First-principles data

compound	symmetry	theory	remark	highest phonon wavenumber at q = 0 (without LO–TO splitting) [cm⁻¹]
PbGe2O6	P-31m	r²SCAN	without LO-TO splitting	703
AlPO₄	#136	r²SCAN	without LO-TO splitting	1292
KAl₂₃O₃₄	#38	HSE	without LO-TO splitting	1066
Li₄IrO₄	#87	r²SCAN	without LO-TO splitting	727
Ag₂TaSbO₆	#12	r²SCAN	without LO-TO splitting	923
TiVO₄	#65	r²SCAN+U	without LO-TO splitting	815